First-principles data

NiPtSi in No. 216, at 10 GPa by DFT-PBEsol => lattice constant a 5.462 Å, density 11.49 g/cm³, mean distance to the nearest neighbour 2.365 Å, shortest distance from Si to its first shell of neighbours 2.365 Å, longest distance from Si to its first shell of neighbours 2.365 Å, change in volume -4.475 %
ScLuSi₂Se₇ in No. 5, at 8 GPa by DFT-PBEsol => hole mass (harmonic mean over directions) 0.295 m_e
Cu₆SbAsS₈ in No. 6, +2.4% biaxial strain in the (100) plane, other dimensions held by DFT-PBE (remark: doubtful) => energy relative to the unstrained cell 10.23 meV/atom
Al₂GaInSc₂N₆ in No. 5 by DFT-PBEsol => energy of formation -1.06 eV per atom
BiSnAg₆ in No. 25 by PET-MAD-S 1.6 (machine-learned potential) (remark: without LO-TO splitting) => top optical phonon 141 cm⁻¹
Ga4P3As in Amm2 by HSE06@PBE => calculated band gap 2.01 eV [experimental value: GaP0.75As0.25 (alloy, F-43m): band gap 2.12 eV (300 K, indirect, single-crystal epitaxial film, optical measurement)]
ZnAl4 in R-3m by PET-OMat-S (machine-learned potential) => elastic constant C44 23.18 GPa
Cu7Zn in P2/m by GFN1-xTB (tight binding) (remark: without LO-TO splitting) => top optical phonon 157 cm⁻¹
diplatinum silicide in No. 62 by BLYP => density of states within about 0.4 eV of the Fermi level 0.152 states/eV per atom
PbGaCu₆ in No. 25, -2% uniaxial strain along [100] by DFT-PBEsol => lattice constant a 4.128 Å, lattice constant b 5.663 Å, lattice constant c 4.641 Å, density 10.07 g/cm³, mean distance to the nearest neighbour 2.549 Å, shortest distance from Ga to its first shell of neighbours 2.553 Å
CuRuWTi in No. 99 by PET-OMat-S (machine-learned potential) => shear modulus (Hill average) 48.92 GPa, Young's modulus (Hill average) 135.9 GPa, elastic constant C11 214.8 GPa, elastic constant C12 198.7 GPa, elastic constant C13 183.3 GPa, elastic constant C33 281.5 GPa
Ti₃HfSi₂Ge₂ in No. 6, +2% uniaxial strain along [100] by DFT-r2SCAN => density of states within about 0.2 eV of the Fermi level 0.260 states/eV per atom